Simulation summary

film of tetragonal TiAl3 (101) on trigonal MgI2 (0001) by r2SCAN+rVV10 → shortest film–substrate distance 3.45 angstrom, dipole potential step across the interface 0.81 eV
P63/mmc C(0001) on R-3m BaNiF6(11-20) by r2SCAN+rVV10 → shortest film–substrate distance 2.68 angstrom, dipole potential step across the interface -3.08 eV
I41md NbP(101) on C2/m BaBiO3(10-1) by r2SCAN+rVV10 → shortest film–substrate distance 1.61 angstrom, dipole potential step across the interface 0.14 eV
Pm-3m YAg(100) on R-3c ScBO3(10-14) by r2SCAN+rVV10 → shortest film–substrate distance 2.24 angstrom, dipole potential step across the interface 0.36 eV
film of hexagonal Re (10-10) on rhombohedral RbLaS2 (10-14) by r2SCAN+rVV10 → shortest film–substrate distance 2.40 angstrom, dipole potential step across the interface 2.39 eV
film of cubic MgPd (110) on SiC (110) (F-43m) by r2SCAN+rVV10 → shortest film–substrate distance 2.30 angstrom, dipole potential step across the interface -0.39 eV
film of tetragonal ZrH2 (112) on cubic RuSi (100) by r2SCAN+rVV10 → shortest film–substrate distance 1.77 angstrom, dipole potential step across the interface -1.52 eV
film of monoclinic TaSb2 (20-1) on rhombohedral LaAlO3 (10-14) by r2SCAN+rVV10 → shortest film–substrate distance 2.08 angstrom, dipole potential step across the interface 0.96 eV
film of hexagonal Zr5Al3C (10-10) on cubic AlAs (110) by r2SCAN+rVV10 → shortest film–substrate distance 2.52 angstrom, dipole potential step across the interface 0.27 eV
film of cubic PdSb2 (100) on tetragonal LaOCl (001) by r2SCAN+rVV10 → shortest film–substrate distance 3.13 angstrom, dipole potential step across the interface 0.02 eV
film of cubic IrSb3 (110) on trigonal Si3N4 (10-10) by r2SCAN+rVV10 → shortest film–substrate distance 2.10 angstrom
film of trigonal SiTe2 (01-11) on cubic SrTiO3 (100) by r2SCAN+rVV10 → shortest film–substrate distance 3.03 angstrom, dipole potential step across the interface -0.56 eV
film of tetragonal Ba2Nb5O9 (001) on cubic MgAl2O4 (100) by r2SCAN+rVV10 → shortest film–substrate distance 1.86 angstrom
film of hexagonal Ti2AlN (0001) on hexagonal SrAgP (0001) by r2SCAN+rVV10 → shortest film–substrate distance 2.43 angstrom, dipole potential step across the interface 0.61 eV
film of tetragonal In (110) on tetragonal InGaP2 (100) [zincblende (110)] by r2SCAN+rVV10 → shortest film–substrate distance 2.57 angstrom, dipole potential step across the interface -0.84 eV
P6222 NbSi2(10-10) on Pnma LaRhO3(001) by r2SCAN+rVV10 → shortest film–substrate distance 1.67 angstrom, dipole potential step across the interface -0.58 eV